Calculated properties

## one Mn atom on free-standing pristine monolayer InSe
HSE06+rVV10 on r2SCAN+rVV10 geometries results
remark: the same calculation in r2SCAN+rVV10 missed its lab check; the top is a crossing of two electronic states; may not be converged
energy relative to the free atom (at the transition state for passing through): -0.06 eV

## Ru adatom on porous free-standing graphene lacking one six-atom ring, the 6 dangling-bond edge atoms each capped by one H
RPBE on r2SCAN+rVV10 geometries results
remark: the same calculation in r2SCAN+rVV10 missed its lab check; a lower path may be missing; an electronic state is unsure
energy relative to the free atom (at the transition state for passing through): -0.34 eV
energy relative to an adatom on the pristine sheet (at the transition state for passing through): 0.58 eV

## one Rh atom on a free-standing 1H-MoSe2 monolayer with a top-bottom Se vacancy pair at the closest possible separation
rev-vdW-DF2 on r2SCAN+rVV10 geometries results
remark: the same calculation in r2SCAN+rVV10 missed its lab check; the saddle is unconfirmed
energy relative to the free atom (at the transition state for passing through): -3.54 eV
energy relative to an adatom on the pristine sheet (at the transition state for passing through): -0.54 eV

## single Mo atom on freestanding 1T-ZrS2 monolayer with two S vacancies at nearest sites on opposite faces
r2SCAN+rVV10 results
remark: this method missed its lab check; may not be converged; includes a lasting relaxation of the sheet; the empty opening is metastable
energy relative to the free atom (at the transition state for passing through): -2.54 eV
energy relative to bulk Mo (at the transition state for passing through): 3.45 eV
energy relative to an adatom on the pristine sheet (at the transition state for passing through): 1.02 eV